compound  symmetry  theory  room-temperature resistivity [μΩ-cm]
NbW<sub>3</sub>CN<sub>3</sub>  P3m1  r²SCAN  49.3